Calculated properties

When Rb2ZnSiO4 [I-4] is calculated with r²SCANh, the formation enthalpy is -2.33 eV atom⁻¹.
When LiRuZn2 [Fm-3m] is calculated with r2SCAN meta-GGA, the formation enthalpy is -0.11 eV atom⁻¹.
We ran r²SCAN+U on Fe3TiO6 [Cm] and found that its formation enthalpy is -2.09 eV atom⁻¹.
We ran DFT (PBE) on GdCuO2 [R-3m] and found that its formation enthalpy is -2.31 eV atom⁻¹.
We ran HSEsol on K2PtAs2 [Cmcm] and found that its formation enthalpy is -0.59 eV atom⁻¹.
When Li5CuS3 [Pm] is calculated with r2SCAN meta-GGA, the formation enthalpy is -1.20 eV atom⁻¹.
We ran r²SCAN+rVV10 on HgZnSiS4 [I-4] and found that its formation enthalpy is -0.66 eV atom⁻¹.
We ran HSE06 hybrid DFT on RbZn2(BO3)Cl2 [R32] and found that its formation enthalpy is -1.98 eV atom⁻¹.
We ran r²SCAN+rVV10 on PdSe2I6 [P-1] and found that its formation enthalpy is -0.07 eV atom⁻¹.
When HfZrO4 (HZO) [P-4m2] is calculated with r²SCANh, the formation enthalpy is -3.77 eV atom⁻¹.
We ran r²SCAN+rVV10 on Cs2AuInBr6 [I4/mmm] and found that its formation enthalpy is -1.25 eV atom⁻¹.
When Na2CuCoF6 [P21/c] is calculated with r2SCAN meta-GGA, the formation enthalpy is -2.43 eV atom⁻¹.
When TlCoF4 [P4/nmm] is calculated with r²SCAN+U, the formation enthalpy is -2.12 eV atom⁻¹.
When CsMnCl4 [R-3] is calculated with PBE+U, the formation enthalpy is -1.60 eV atom⁻¹.
We ran r2SCAN meta-GGA on BaCuSn [P63/mmc] and found that its formation enthalpy is -0.44 eV atom⁻¹.
When Li2SrGeS4 [I-42m] is calculated with DFT (PBE), the formation enthalpy is -1.26 eV atom⁻¹.
We ran r2SCAN meta-GGA on cesium silver antimony bromide double perovskite and found that its formation enthalpy is -1.25 eV atom⁻¹.
When ZnGeF6 (zinc hexafluorogermanate) [R3] is calculated with HSE06 hybrid DFT, the formation enthalpy is -2.54 eV atom⁻¹.
When LiCrVF6 [P312] is calculated with PBE+U, the formation enthalpy is -3.09 eV atom⁻¹.
When SrMnF5 [C2/c] is calculated with r²SCAN+U, the formation enthalpy is -3.42 eV atom⁻¹.
We ran r²SCAN+U on LiFeSiO4 [Pc] and found that its formation enthalpy is -2.40 eV atom⁻¹.
We ran r²SCAN+D4 on AuTe2Br [Cmcm] and found that its formation enthalpy is -0.12 eV atom⁻¹.
When Y2Ni9Ga [Cmmm] is calculated with r2SCAN meta-GGA, the formation enthalpy is -0.38 eV atom⁻¹.
We ran DFT (PBE) on HgV2O6 (mercury(II) metavanadate) [C2/m] and found that its formation enthalpy is -1.90 eV atom⁻¹.
When PaPd2Sn [Fm-3m] is calculated with r2SCAN meta-GGA, the formation enthalpy is -0.62 eV atom⁻¹.
In experiments on Th3P4 (I-43d), the formation enthalpy is -273 kcal/mol (single crystal, 298 K). We ran r2SCAN meta-GGA on Th3P4 (thorium(IV) phosphide) [I-43d] and found that its formation enthalpy is -1.63 eV atom⁻¹.
We ran r2SCAN meta-GGA on NaCo2Se2 [I4/mmm] and found that its formation enthalpy is -0.51 eV atom⁻¹.
When Th2NiC3 [Immm] is calculated with r2SCAN meta-GGA, the formation enthalpy is -0.14 eV atom⁻¹.
Experiment gives AlO(OH) (boehmite, Cmcm) a formation enthalpy of -2.5661 eV/atom (298 K). When AlO(OH) (aluminum oxyhydroxide) [R3m] is calculated with HSE06+D3, the formation enthalpy is -2.43 eV atom⁻¹.
In the lab, GeF2 (P212121) shows a formation enthalpy of -157.35 kcal/mol (298 K). When GeF2 (germanium difluoride) [P212121] is calculated with r2SCAN meta-GGA, the formation enthalpy is -2.18 eV atom⁻¹.
We ran r²SCAN+rVV10 on Au2SiTe [P-4m2] and found that its formation enthalpy is 0.03 eV atom⁻¹.
We ran r2SCAN meta-GGA on Li2MnNiP2 [P4/nmm] and found that its formation enthalpy is -0.66 eV atom⁻¹.